Calculated properties

polar orthorhombic (Pca21) Hf0.5Zr0.5O2 with Al on 6.25% of the cation sites and Ta on 6.25% of the cation sites (clamped to the polar phase's (001) plane at -2% biaxial strain, in its own lowest orientation, one quasi-random Hf14Zr14Al2Ta2O64 cell) was studied in HSE06 on r2SCAN+rVV10 geometries (remark: not checked against measurements), where its energy relative to the polar Pca21 film equals -19.6 meV per formula unit.
Within HSE06 on r2SCAN+rVV10 geometries, Zn-doped tetragonal (P42/nmc) Hf0.5Zr0.5O2 with Zn on 3.12% of cation sites and compensating vacancies on 1.56% of O sites (ε_xx = ε_yy = +2% referred to the polar phase's (001) plane, this phase's own lowest-energy orientation, one SQS realization, Zr16Hf15ZnO63) (remark: the same calculation in r2SCAN+rVV10 missed its lab check; the tetragonal cell is distorted, and is tetragonal only on average) is found to have an energy relative to the polar Pca21 film of 35.1 meV per formula unit.
Within GGA-PBEsol, beryllium-doped HfO2 in the polar Pca2_1 phase, Be on 3.12% of cation sites with compensating V_O on 1.56% of O sites (ε_xx = ε_yy = -2% referred to the polar phase's (001) plane, this phase's own lowest-energy orientation, one SQS realization, Hf31BeO63) (remark: not checked against measurements) is found to have an energy relative to the polar Pca21 film of -18.7 meV per formula unit.
scandium-doped HfO2 in the polar Pca2_1 phase, Sc on 6.25% of cation sites with compensating V_O on 1.56% of O sites (ε_xx = ε_yy = +3% referred to the polar phase's (111) plane, this phase's own lowest-energy orientation, one SQS realization, Hf30Sc2O63) was studied in GGA-PBEsol (remark: not checked against measurements), where its energy relative to the polar Pca21 film equals 0.0 meV per formula unit.